{"compound": "interstitial F in amorphous In-Ga-Zn-O with an In:Ga:Zn atomic ratio of 2:1:3", "method": "DD-PBE0", "remark": "a learned potential made the glass; not checked against measurements; a lower hop is often missed; one hop doesn't show how mobile it is", "standard deviation over sites of the lowest single-hop barrier (charge -1, F moves to another place) [eV]": 0.27}